{"formula": "vitreous GeSe", "case": "reaction Ge-Se + CH3OH → Ge-OCH3 + H-Se of one molecule with one Ge-Se bond, at the saddle point for breaking one 2.36 Å bond between the attacked Ge (bonded to 4 Se) and the leaving Se (bonded to 2 Ge, bond angle 97°), selected for its low transition state", "xc": "r2SCAN+rVV10", "remark": "a learned potential made the glass; a higher saddle may lie on the way", "Bader atomic charge Q of the attacked germanium centre [e]": 1.26, "net Bader charge on the departing Se [e]": -0.55, "AIM charge on the oxygen atom from the reactant molecule [e]": -1.16, "Bader effective charge of the H atom that undergoes transfer [e]": 0.34}